First-principles data

PET-OMat-S (machine-learned potential) gives YAg2Si2 (I4/mmm) a volume of 19 Å³ per atom.